DFT results

Q: What does r²SCAN+rVV10 give for tetragonal NiK2I6 in P4/mnc, #128?
A: The density is 4.65 g/cm³ and the cohesive energy is 2.48 eV/atom.

Q: What does r²SCAN give for ThAuGa in P63mc?
A: The energy of formation is -0.8 eV per atom.

Q: What does PBE0 give for cubic KBrF6 in Fm-3m, #225?
A: The net moment is 0.0 μB per atom.

Q: What does r²SCAN+rVV10 give for orthorhombic FeBa2As2 in Ibam, #72?
A: The density is 5.38 g/cm³, the energy above competing phases is 60 meV/atom, the cohesive energy is 4.09 eV/atom and the states at Fermi level is 0.08 per eV per atom.

Task: estimate the HSE result for triclinic PtPb2I6 in P-1, #2.
Answer: calculated least direct gap 2.31 eV

Task: estimate the r²SCAN result for triclinic Fe3Co6Ge3O16 in P1, #1.
Answer: largest atomic moment 3.74 μB, magnetisation 0.00 T and lead of parallel spins over the best other order -38.7 meV per magnetic atom

Q: What does r²SCAN+rVV10 give for tetragonal SrRa7O8 in P4/mmm, #123?
A: The density is 8.31 g/cm³ and the energy above competing phases is 28 meV/atom.

Q: What does r²SCAN+rVV10 give for trigonal CoRbGe2O6 in P-31m, #162?
A: The shear modulus is 43 GPa and the Young's modulus is 110 GPa.